DFT results

a single Mo adatom at a B step (with a triangular microfacet) of Pd(111) was studied in GGA-PBEsol (remark: the same calculation in r2SCAN+rVV10 missed its lab check on barriers; the adatom is metastable, as it's lower once it enters or rearranges the surface; a lower route may have been missed; the program warned about an electronic state; functionals disagree on its spin), where its E_hop for descent over the step (from the upper edge) equals 1.178 eV and its step-descent barrier by exchange, from the upper step edge equals 0.144 eV.